Simulation summary

BOF (Cm)
functional: r²SCAN and r²SCAN+rVV10
remark: signs depend on the cell's orientation
electrooptic constant r<sub>13</sub>: -0.41 pm/V
electrooptic constant r<sub>11</sub>: -0.35 pm/V
electrooptic constant r<sub>51</sub>: -0.13 pm/V
electrooptic constant r<sub>33</sub>: 0.01 pm/V